DFT results

monoclinic hafnium dioxide in P21/c, substitutional As on the O site (As_O), charge +2, spin 1/2, on the O site with 3 Hf at a mean 2.08 Å, about C1 symmetry, nucleus: O with 3 Hf at 2.09 to 2.21 Å and 1 As at 2.25 Å, 2.25 Å from the atom with the most spin | DFT-HSE06 (remark: this charge is never the stable one) | a_iso(¹⁷O) -21.2 MHz | b(¹⁷O) in A∥ = a + 2b -9.20 MHz | CQ(¹⁷O) 2.33 MHz | nuclear quadrupole coupling asymmetry η 0.85 | Voronoi spin population of the atom 0.057 electrons | s-projected spin magnetization within the atom's PAW sphere 0.003 electrons
alpha-quartz SiO2 in P3221, Ge on Si's site next to P on Si's site, charge 0, spin 1/2, about C1 symmetry, nucleus: O with 1 Si at 1.60 Å and 1 Ge at 1.78 Å, 1.78 Å from the atom with the most spin, the higher in isotropic coupling's size of 2 such | r2SCAN on HSE06 geometries (remark: this charge is never the stable one; in a test radical the isotropic part was over 25% off the all-electron value) | a_iso(¹⁷O) -79.5 MHz | b(¹⁷O) in A∥ = a + 2b -5.71 MHz